First-principles data

formula  symmetry  case  theory  remark  result
Pb2ZrTiO6  I4mm  -2.4% biaxial strain in the (001) plane, other dimensions held  r2SCAN  -  average nearest-neighbor distance 2.035 Å
As<sub>2</sub>GaO<sub>8</sub>Sc  P-4, tetragonal  -  PBEsol  doubtful  average nearest-neighbor distance 1.743 Å; mean bond length between the As site and its 4 nearest neighbours 1.712 Å
TaVRe  Imma  on the lattice of HfVRe  PBEsol  -  average nearest-neighbor distance 2.720 Å; mean bond length between the Ta site and its 16 nearest neighbours 3.060 Å
CrFe<sub>2</sub>  Fmmm, orthorhombic  +1% biaxial strain in (001), no Poisson relaxation  PBEsol  -  average nearest-neighbor distance 2.429 Å; shortest center-to-vertex distance in the Cr coordination polyhedron 2.429 Å; largest Cr–ligand distance in the first coordination shell 2.433 Å
AuCuLiTl  F-43m, cubic  with the lattice vectors of LiAuCuAl  PBEsol  -  average nearest-neighbor distance 2.607 Å; mean bond length between the Tl site and its 8 nearest neighbours 2.607 Å
ordered SrHf<sub>0.5</sub>Zr<sub>0.5</sub>O<sub>3</sub>  Pmm2, orthorhombic  with the lattice vectors of Sr<sub>2</sub>HfTiO<sub>6</sub>  r2SCAN  -  average nearest-neighbor distance 2.146 Å; mean bond length between the Zr site and its 6 nearest neighbours 2.017 Å
InB2N3  Cm  +1.5% shear strain between [100] and [010]  PBE  -  average nearest-neighbor distance 1.570 Å; shortest center-to-vertex distance in the B coordination polyhedron 1.446 Å; largest B–ligand distance in the first coordination shell 1.524 Å
ordered Hf<sub>0.75</sub>Zr<sub>0.25</sub>O<sub>2</sub>  P-4m2, tetragonal  +3% biaxial strain in (100), no Poisson relaxation  PBEsol  -  average nearest-neighbor distance 2.067 Å; shortest center-to-vertex distance in the Hf coordination polyhedron 2.055 Å; largest Hf–ligand distance in the first coordination shell 2.086 Å
Br<sub>6</sub>CeLa  P-6, hexagonal  +2% axial strain along [11-20] at fixed cross-section  PBE  -  average nearest-neighbor distance 3.078 Å; shortest center-to-vertex distance in the Br coordination polyhedron 3.065 Å; largest Br–ligand distance in the first coordination shell 3.751 Å
HfO<sub>8</sub>Ti<sub>2</sub>V  Cm, monoclinic  +3% biaxial strain in (001), no Poisson relaxation  PBE  -  average nearest-neighbor distance 1.906 Å; shortest center-to-vertex distance in the Hf coordination polyhedron 2.040 Å; largest Hf–ligand distance in the first coordination shell 2.261 Å
B27 titanium monosilicide  -  +2% axial strain along [100] at fixed cross-section  PBE  -  average nearest-neighbor distance 2.494 Å; shortest center-to-vertex distance in the Si coordination polyhedron 2.413 Å; largest Si–ligand distance in the first coordination shell 2.801 Å
AlInMgO<sub>4</sub>  Imma, orthorhombic  with the lattice vectors of CdInAlO<sub>4</sub>  PBE  -  average nearest-neighbor distance 2.045 Å; mean bond length between the Mg site and its 4 nearest neighbours 2.118 Å
ordered Ge<sub>0.25</sub>Si<sub>0.75</sub>O<sub>2</sub>  P3, trigonal  +1.6% axial strain along [0001] at fixed cross-section  PBEsol  -  average nearest-neighbor distance 1.633 Å; shortest center-to-vertex distance in the O coordination polyhedron 1.620 Å; largest O–ligand distance in the first coordination shell 1.743 Å
SiCO4  P21  +2.4% biaxial strain in the (010) plane, other dimensions held  r2SCAN  -  average nearest-neighbor distance 1.416 Å; shortest center-to-vertex distance in the C coordination polyhedron 1.365 Å; largest C–ligand distance in the first coordination shell 1.392 Å
AuCu<sub>3</sub>OS  R3m, rhombohedral  with the lattice vectors of AgCu<sub>3</sub>OS  PBE  -  average nearest-neighbor distance 1.997 Å; mean bond length between the Au site and its 2 nearest neighbours 2.299 Å
Fe3TlTe3  P63/m  +2% uniaxial strain along [0001], other dimensions held  PBEsol  -  average nearest-neighbor distance 2.665 Å; shortest center-to-vertex distance in the Tl coordination polyhedron 3.410 Å; largest Tl–ligand distance in the first coordination shell 3.491 Å
V3SnS8  -  sheet  PBEsol  -  average nearest-neighbor distance 2.383 Å; thickness between the outermost atoms 2.894 Å; cell length a 6.706 Å; mean bond length between the V site and its 6 nearest neighbours 2.372 Å
zinc tin antimonide  I-42d, tetragonal  +2.4% biaxial strain in (001), no Poisson relaxation  PBEsol  -  average nearest-neighbor distance 2.721 Å; shortest center-to-vertex distance in the Sb coordination polyhedron 2.673 Å; largest Sb–ligand distance in the first coordination shell 2.866 Å
MgCdZn2S4  P3m1  +1.5% biaxial strain in the (0001) plane, other dimensions held  r2SCAN  -  average nearest-neighbor distance 2.396 Å; shortest center-to-vertex distance in the Mg coordination polyhedron 2.445 Å; largest Mg–ligand distance in the first coordination shell 2.472 Å
tantalum nitride  P6<sub>3</sub>/mmc, hexagonal  with the lattice vectors of MoN  PBEsol  -  average nearest-neighbor distance 2.159 Å; mean bond length between the Ta site and its 6 nearest neighbours 2.159 Å
ClSbV  P3m1, trigonal  with the lattice vectors of TaSbCl  PBE+D3(BJ)  -  average nearest-neighbor distance 2.513 Å; mean bond length between the V site and its 3 nearest neighbours 2.368 Å
Ni2InSb  Pmn21  +2% uniaxial strain along [100], other dimensions held  PBE  -  average nearest-neighbor distance 2.575 Å; shortest center-to-vertex distance in the Sb coordination polyhedron 2.507 Å; largest Sb–ligand distance in the first coordination shell 2.643 Å
MgMn<sub>4</sub>S<sub>6</sub>  R-3, rhombohedral  -3.6% biaxial strain in (0001), no Poisson relaxation  PBEsol  -  average nearest-neighbor distance 2.322 Å; shortest center-to-vertex distance in the S coordination polyhedron 2.305 Å; largest S–ligand distance in the first coordination shell 2.450 Å
Ge<sub>2</sub>Si<sub>3</sub>Sn  Imm2, orthorhombic  +2.4% biaxial strain in (001), no Poisson relaxation  r2SCAN  -  average nearest-neighbor distance 2.475 Å; shortest center-to-vertex distance in the Sn coordination polyhedron 2.590 Å; largest Sn–ligand distance in the first coordination shell 2.626 Å
ordered SnS<sub>0.25</sub>Se<sub>0.5</sub>Te<sub>0.25</sub>  Pmmm, orthorhombic  with the lattice vectors of Pb<sub>4</sub>SSe<sub>2</sub>Te  PBEsol  -  average nearest-neighbor distance 3.014 Å; mean bond length between the Sn site and its 6 nearest neighbours 3.072 Å
HfO<sub>4</sub>Sn  Pmma, orthorhombic  -4.5% biaxial strain in (100), no Poisson relaxation  r2SCAN  -  average nearest-neighbor distance 1.913 Å; shortest center-to-vertex distance in the Sn coordination polyhedron 1.861 Å; largest Sn–ligand distance in the first coordination shell 2.035 Å
PtSe<sub>4</sub>Sn  P2/m, monoclinic  with the lattice vectors of TiPtSe<sub>4</sub>  PBE+D3(BJ)  -  average nearest-neighbor distance 2.521 Å; mean bond length between the Sn site and its 6 nearest neighbours 2.637 Å
51R-SiC  R3m  +2% biaxial strain in the (0001) plane, other dimensions held  PBEsol  -  average nearest-neighbor distance 1.899 Å; shortest center-to-vertex distance in the Si coordination polyhedron 1.897 Å; largest Si–ligand distance in the first coordination shell 1.917 Å
CuZn  R-3m, rhombohedral  +2.25% biaxial strain in (0001), no Poisson relaxation  PBEsol  -  average nearest-neighbor distance 2.591 Å; shortest center-to-vertex distance in the Zn coordination polyhedron 2.591 Å; largest Zn–ligand distance in the first coordination shell 2.679 Å
Pt3Al3BC  Amm2  on the lattice of Pt3Ga3BC  PBE  -  average nearest-neighbor distance 2.176 Å; mean bond length between the Al site and its 2 nearest neighbours 2.265 Å
Ni<sub>4</sub>TbY  F-43m, cubic  +2% biaxial strain in (001), no Poisson relaxation  PBEsol  -  average nearest-neighbor distance 2.653 Å; shortest center-to-vertex distance in the Tb coordination polyhedron 2.932 Å; largest Tb–ligand distance in the first coordination shell 3.094 Å
ordered In<sub>0.5</sub>Ga<sub>0.5</sub>S  P6<sub>3</sub>mc, hexagonal  +3% biaxial strain in (0001), no Poisson relaxation  r²SCAN+D3(BJ)  -  average nearest-neighbor distance 2.460 Å; shortest center-to-vertex distance in the S coordination polyhedron 2.408 Å; largest S–ligand distance in the first coordination shell 2.512 Å